Simulation summary

TASK run on N-on-O substitutional defect near the amorphous HfO2/amorphous SiO2 heterointerface, at a depth of 1.3 Å in amorphous HfO2 from interface 1, 3-fold coordinated by Hf (remark: one site in one model; includes a wider rearrangement of the stack; not converged with the cell's size; the same calculation in HSE06 missed its lab check) finished: effective correlation energy U (charge +1) = -0.91 eV, effective correlation energy U (charge 0) = 0.27 eV
HISS run on In on Si's site near the interface of amorphous SiO2 on amorphous InGaZnO4 (model 2), at a depth of 3.0 Å in amorphous SiO2 from interface 1, 4-fold coordinated by O (remark: one site in one model; involves a charge at which the stack's own anions bond to each other; the same calculation in HSE06 missed its lab check) finished: effective correlation energy U (charge 0) = -0.16 eV
HISS run on interstitial H near the interface of pseudomorphic Ge on Si(001), 0.0 Å into the Si from interface 1, bonded to 1 Ge + 1 Si at charge +1, bonded to 1 Si at charge -1 (remark: one site in one model; the same calculation in HSE06 missed its lab check) finished: effective correlation energy U (charge 0) = -0.45 eV
r2SCAN meta-GGA run on Ga on As's site near the interface of Al2O3 on In0.5Ga0.5As(110), 0.7 Å into the In0.5Ga0.5As from interface 1, the upper (110) face of In0.5Ga0.5As against Al2O3, at a site bonded to 1 Al + 2 Ga + 1 In (remark: one site in one model; includes a wider rearrangement of the stack; the same calculation in HSE06 missed its lab check) finished: effective correlation energy U (charge +1) = 0.20 eV, effective correlation energy U (charge 0) = 2.35 eV